Simulation summary

At the hybrid DFT (HSE06) level, an O vacancy with added F near the interface of Al-doped HfO₂/SiO₂ on Si(001) (0.5 Å into the amorphous SiO2 from interface 2, the first interface of SiO2 with HfO2) (remark: one site in one model; the passivant doesn't stay bonded at the defect; includes a wider rearrangement of the stack; this method missed its lab check) shows a thermodynamic transition level ε(+1/-1) relative to the Si valence band maximum of 0.44 eV.
At the DFT (r2SCAN) level, diffusion of the pair of substitutional Mo and a vacancy on Si sites along the Σ11 (113)[1-10] symmetric tilt grain boundary in fluorite NiSi2 (remark: not checked against measurements; not relaxed in its magnetic state) shows a minimum migration barrier over directions, relative to the bulk value of -0.22 eV and a migration barrier in the easiest direction minus the bulk's, plus the segregation energy of -0.60 eV.